DFT results

Within DFT-PBE, YPd₃N₂I₂ in Cc, No. 9 (ε_biax = -1.5% in the (001) plane) is found to have a density of states within about 0.4 eV of the Fermi level of 0.412 states/eV per atom, an energy relative to the unstrained cell of 2.074 meV/atom and a mean in-plane stress, positive in tension of -0.953 GPa. chromium nitride in I4/mmm, No. 139 (uniaxial [001] strain of +2%) was studied in revPBE (remark: doubtful), where its density of states within about 0.4 eV of the Fermi level equals 0.526 states/eV per atom. Within DFT-r2SCAN, WGeSi in Cm, No. 8 (uniaxial [010] strain of -1.5%) is found to have a density of states within about 0.4 eV of the Fermi level of 0.159 states/eV per atom, an energy relative to the unstrained cell of 3.931 meV/atom and a uniaxial stress, positive in tension of -5.639 GPa. Within PBEsol+U, WVO4 in P2/m is found to have a density of states within about 0.4 eV of the Fermi level of 0.285 states/eV per atom and a largest spin moment on one atom of 1.919 μB. Within DFT (LDA), NiFe in Imma, No. 74 is found to have a density of states within about 0.4 eV of the Fermi level of 1.183 states/eV per atom, a spin polarisation near the Fermi level of -21.58 % and a largest spin moment on one atom of 2.461 μB. When Fe0.5Ni0.5 (alloy, Fm-3m) is measured, the ordered moment is 2.6 μB (for Fe, neutron diffraction and magnetometry). SnSi₁₁ in C222, No. 21 (same cell size and shape as GeSi₁₁) was studied in GFN1-xTB (tight binding), where its density of states within about 0.4 eV of the Fermi level equals 0.508 states/eV per atom. Be₁₂Hf in I4/mmm, No. 139 was studied in DFT-PBEsol, where its density of states within about 0.4 eV of the Fermi level equals 0.192 states/eV per atom. Within DFT (LDA), Ti3Ta3Al2C4 in P-3m1 is found to have a density of states within about 0.4 eV of the Fermi level of 0.316 states/eV per atom. Within DFT (LDA), NiHgF3 in Pm-3m (spins ferromagnetic) is found to have a density of states within about 0.4 eV of the Fermi level of 0.701 states/eV per atom, a spin polarisation near the Fermi level of -33.76 % and a largest spin moment on one atom of 1.581 μB. La₂Ru₆InSi₃ in Pmm2, No. 25 (uniaxial [001] strain of +1.5%) was studied in DFT-PBE, where its density of states within about 0.4 eV of the Fermi level equals 0.805 states/eV per atom. Within DFT (LDA), RbZrFeAs2 in I-4m2 (spins alternating (001) planes) is found to have a density of states within about 0.4 eV of the Fermi level of 0.643 states/eV per atom and a largest spin moment on one atom of 2.666 μB. LuBa₂Cu₃O₆ in P4/mmm, No. 123 was studied in DFT (LDA), where its density of states within about 0.4 eV of the Fermi level equals 0.387 states/eV per atom. Within DFT-r2SCAN, HfW₃Ge₂Si₆ in Cm, No. 8 is found to have a density of states within about 0.4 eV of the Fermi level of 0.230 states/eV per atom. Ti₂V₂AlN₃ in P6₃mc, No. 186 was studied in DFT-r2SCAN, where its density of states within about 0.4 eV of the Fermi level equals 0.555 states/eV per atom. Within DFT-PBEsol, Ta₃VC₄ in Cmmm, No. 65 is found to have a density of states within about 0.4 eV of the Fermi level of 0.383 states/eV per atom and an energy relative to the P21/m order of 0.162 meV/atom. Within DFT-r2SCAN, B₂NSb in Amm2, No. 38 (same cell size and shape as B₂NAs) is found to have a density of states within about 0.4 eV of the Fermi level of 0.174 states/eV per atom. PbGa₄Te₇ in P-3m1, No. 164 ((0001) plane strained biaxially by -4.5%, remaining dimensions unchanged) was studied in PBE+D3(BJ), where its density of states within about 0.4 eV of the Fermi level equals 0.406 states/eV per atom and its mean in-plane stress, positive in tension equals -6.492 GPa. W3ZrSe8 in Pmm2 was studied in r2SCAN+rVV10, where its density of states within about 0.4 eV of the Fermi level equals 0.264 states/eV per atom. TaCr₂ in P6₃/mmc, No. 194 (ε_biax = +2.4% in the (11-20) plane) was studied in DFT-PBE, where its density of states within about 0.4 eV of the Fermi level equals 0.981 states/eV per atom, its energy relative to the unstrained cell equals 17.11 meV/atom and its mean in-plane stress, positive in tension equals 8.048 GPa. WRu₃O₈ in Pmmm, No. 47 (ε_biax = +1% in the (001) plane) was studied in TPSS, where its density of states within about 0.4 eV of the Fermi level equals 0.726 states/eV per atom. GaIn₂Sb₃ in Cmcm, No. 63 was studied in vdW-DF-C09, where its density of states within about 0.4 eV of the Fermi level equals 0.540 states/eV per atom. Within DFT-PBEsol, Pt₃Zn₇ in Im-3m, No. 229 is found to have a density of states within about 0.4 eV of the Fermi level of 0.364 states/eV per atom. Within TPSS, GeInSb₃Te₇ in P3m1, No. 156 is found to have a density of states within about 0.4 eV of the Fermi level of 0.180 states/eV per atom. MnFePd in I4mm, No. 107 (same cell size and shape as MnFeNi) was studied in DFT-PBE, where its density of states within about 0.4 eV of the Fermi level equals 1.157 states/eV per atom and its largest spin moment on one atom equals 1.375 μB.